Q: What does optB86b-vdW on r²SCAN geometries give for vacancy-mediated indium diffusion in tungsten disilicide (WSi2) (I4/mmm) (on Si's site, paired with a vacancy of Si) (remark: not checked against measurements; activation energies built on it missed their lab check)?
A: The in-plane migration barrier, (001) plane is 0.81 eV, the upper bound on the 3D migration barrier is 1.50 eV and the peak energy of the highest impurity–vacancy exchange step, measured from the most strongly bound impurity–vacancy pair is 0.47 eV.

Task: estimate the optB86b-vdW on r²SCAN geometries result for Na migration by the interstitial mechanism in TiAlN2 (I41/amd) (an ordered alloy) (remark: not checked against measurements; a lower, disordered structure isn't counted).
Answer: migration energy along [001] 1.19 eV, 3D migration barrier 1.31 eV, transition-state solution energy of Na, highest saddle, vs. elemental bulk Na 10.30 eV, energy cost of the true interstitial over the most stable form, where it replaces a host atom on its site 1.00 eV and Em for the direct interstitial mechanism, solute never residing on a host site 0.18 eV

Q: What does RPBE give for the Ta vacancy on Si-terminated C40 TaSi2(10-12) (ideal cut, lowest-energy termination) (remark: the same calculation in r2SCAN missed its lab check on pure metals' adatoms; a lower path may exist; uses lower magnetic states in which it wasn't relaxed; this ideal face wouldn't be stable in equilibrium)?
A: The migration energy along [010] is 3.38 eV and the activation energy for diffusion along [010] (formation + migration), stoichiometric crystal at 300 °C is 4.55 eV.

Task: estimate the GGA-PBEsol result for Lu on Al's site paired with one Al vacancy in Al2Lu (Fd-3m) (remark: the same calculation in r2SCAN missed its lab check on diffusion in compounds).
Answer: migration energy ΔEm 1.11 eV and activation energy for diffusion (formation + migration), stoichiometric crystal at 300 °C 3.85 eV

Task: estimate the optB86b-vdW on r²SCAN geometries result for aluminum hopping between interstitial positions in tantalum nitride (TaN) (P-6m2) (remark: not checked against measurements).
Answer: in-plane migration barrier, (001) plane 2.61 eV, upper bound on the 3D migration barrier 4.14 eV and transition-state solution energy of Al, highest saddle, vs. elemental bulk Al 11.90 eV

Q: What does GGA-PBEsol give for the Ni self-interstitial diffusing along a grain boundary in CsCl-type NiAl (Σ5 symmetric tilt, (310) plane, [001] axis) (remark: not checked against measurements)?
A: The migration energy along [001] is 1.16 eV.

Q: What does HSE06 give for platinum hopping between interstitial positions in diamond-cubic germanium (path: the lowest for long-range travel, charge 0)?
A: The migration energy ΔEm is 0.46 eV.

Q: What does optB86b-vdW on r²SCAN geometries give for vacancy-mediated copper diffusion in tungsten carbide (WC) (P-6m2) (on W's site, paired with a vacancy of W) (remark: not checked against measurements; activation energies built on it missed their lab check)?
A: The in-plane migration barrier, (001) plane is 3.31 eV, the upper bound on the 3D migration barrier is 4.21 eV and the peak energy of the highest impurity–vacancy exchange step, measured from the most strongly bound impurity–vacancy pair is 1.64 eV.

Q: What does r²SCAN give for diffusion of the interstitial H in bulk diamond-cubic Si (charge 0) (remark: not checked against measurements)?
A: The activation barrier for migration is 0.39 eV.

Q: What does GGA-PBEsol give for the Al adatom on Al-terminated L12 Al3Lu(110) (ideal cut, lowest-energy termination) (remark: the same calculation in r2SCAN missed its lab check on pure metals' adatoms; this ideal face wouldn't be stable in equilibrium)?
A: The migration energy along [001] is 0.96 eV and the hopping barrier across [001] is 0.83 eV.

Task: estimate the RPBE result for the vacancy left by removing one Si atom from the Si-terminated (021) surface of C49 ZrSi2 (top atoms shifted to the lowest form found in the cut's own cell) (remark: the same calculation in r2SCAN missed its lab check on pure metals' adatoms; a lower path may exist; uses lower magnetic states in which it wasn't relaxed).
Answer: hopping barrier across [100] 1.85 eV and activation energy for diffusion perpendicular to [100] (formation + migration), stoichiometric crystal at 300 °C 2.88 eV

Task: estimate the RPBE on r²SCAN geometries result for vacancy-mediated copper diffusion in vanadium aluminum carbide (V2AlC) (P63/mmc) (on Al's site, paired with a vacancy of Al) (remark: not checked against measurements; activation energies built on it missed their lab check).
Answer: in-plane migration barrier, (001) plane 0.78 eV and peak energy of the highest impurity–vacancy exchange step, measured from the most strongly bound impurity–vacancy pair 0.73 eV

Task: estimate the PBEsol on r²SCAN geometries result for aluminum hopping between interstitial positions in dititanium nitride (Ti2N) (P42/mnm) (remark: not checked against measurements).
Answer: migration energy along [001] 0.09 eV, 3D migration barrier 2.45 eV and transition-state solution energy of Al, highest saddle, vs. elemental bulk Al 4.61 eV

Q: What does r²SCAN give for a silicon vacancy (V(Si)) in calcium monosilicide (CaSi) (Cmcm) (remark: this method missed its lab check on diffusion in compounds; a lower path may exist; uses lower magnetic states in which it wasn't relaxed)?
A: The Em (∥ a) is 3.56 eV, the diffusion activation energy Q along the a axis, defect formation plus migration, stoichiometric composition at 300 °C is 4.97 eV, the migration energy Em (∥ b) is 3.56 eV and the activation energy for diffusion along b (formation + migration), stoichiometric crystal at 300 °C is 4.97 eV.

Task: estimate the r²SCAN result for the scandium–vacancy pair moving on the gallium sublattice in β-gallium oxide (C2/m) (path: the lowest for long-range travel along one line, charge -3) (remark: depends on the cell's size; not checked against measurements).
Answer: migration energy ΔEm 1.92 eV

Q: What does optB86b-vdW on r²SCAN geometries give for vacancy-mediated platinum diffusion in molybdenum disilicide (MoSi2) (I4/mmm) (on Si's site, paired with a vacancy of Si) (remark: not checked against measurements; an upper bound; activation energies built on it missed their lab check)?
A: The in-plane migration barrier, (001) plane is 0.84 eV, the upper bound on the 3D migration barrier is 2.63 eV and the peak energy of the highest impurity–vacancy exchange step, measured from the most strongly bound impurity–vacancy pair is 0.30 eV.

Task: estimate the r²SCAN result for cobalt hopping between interstitial positions in titanium disilicide (TiSi2) (Fddd) (axes a < b < c) (remark: not checked against measurements).
Answer: 3D migration barrier 1.92 eV and transition-state solution energy of Co, highest saddle, vs. elemental bulk Co 2.69 eV

Q: What does r²SCAN give for the rhenium–vacancy pair moving on the rhodium sublattice in face-centered cubic rhodium (path: the lowest for long-range travel)?
A: The migration energy ΔEm is 2.58 eV.

Q: What does RPBE give for intergranular aluminum vacancy transport in CsCl-type RuAl along the Σ3 (112)[1-10] symmetrical tilt boundary (remark: not checked against measurements; not relaxed in its magnetic state)?
A: The migration energy along [11-1] is 3.10 eV, the lowest-direction migration energy relative to bulk is 0.32 eV and the migration barrier in the easiest direction minus the bulk's, plus the segregation energy is -0.79 eV.

Task: estimate the r²SCAN result for a rhodium vacancy (V(Rh)) in rhodium aluminide (RhAl) (Pm-3m) (remark: this method missed its lab check on diffusion in compounds).
Answer: migration energy ΔEm 3.57 eV and activation energy for diffusion (formation + migration), stoichiometric crystal at 300 °C 4.42 eV

Task: estimate the RPBE result for a native copper interstitial (Cu(i)) in CuAl (C2/m) (cell with β = 125°) (remark: the same calculation in r2SCAN missed its lab check on diffusion in compounds).
Answer: migration energy Em (∥ b) 1.13 eV and activation energy for diffusion along b (formation + migration), stoichiometric crystal at 300 °C 1.60 eV

Q: What does GGA-PBEsol give for a native hafnium interstitial (Hf(i)) in hafnium monosilicide (HfSi) (Pnma) (remark: the same calculation in r2SCAN missed its lab check on diffusion in compounds; its lowest form is Hf on Si's site plus Si interstitial; a lower path may exist)?
A: The activation energy for migration along [001] is 1.63 eV, the defect formation energy plus migration barrier along the c axis, stoichiometric crystal at 300 °C is 9.36 eV and the activation energy for c-axis migration, measured from the lowest-lying metastable configuration on the path is 0.29 eV.

Task: estimate the r²SCAN result for silver hopping between interstitial positions in tantalum carbide (TaC) (Fm-3m) (remark: not checked against measurements).
Answer: 3D migration barrier 2.62 eV, transition-state solution energy of Ag, highest saddle, vs. elemental bulk Ag 13.39 eV, energy cost of the true interstitial over the most stable form, where it replaces a host atom on its site 0.72 eV and Em for the direct interstitial mechanism, solute never residing on a host site 1.90 eV

Task: estimate the RPBE result for Al on Mo's site paired with one Mo vacancy in Al5Mo (R-3c) (remark: the same calculation in r2SCAN missed its lab check on diffusion in compounds).
Answer: migration barrier perpendicular to the c axis 3.54 eV, activation enthalpy of diffusion perpendicular to c, ΔHf + ΔHm, at stoichiometry and 300 °C 5.24 eV, Em (⊥ c) from the lowest metastable minimum on the path 3.42 eV, activation energy for migration along [001] 4.06 eV, defect formation energy plus migration barrier along the c axis, stoichiometric crystal at 300 °C 5.75 eV and activation energy for c-axis migration, measured from the lowest-lying metastable configuration on the path 3.93 eV